DFT results

r²SCAN+rVV10 run on Cu₂TiTe₃ in C2/m, monoclinic finished: formation energy = -0.48 eV/atom
r²SCAN run on Li₄CdO₃ in Imm2, orthorhombic finished: formation energy = -1.71 eV/atom
r²SCAN run on Mg₂Pt₃Sn₂ in R3m, rhombohedral finished: formation energy = -0.71 eV/atom
r²SCAN run on BaSrEuBiO₆ in P-1, triclinic finished: formation energy = -2.46 eV/atom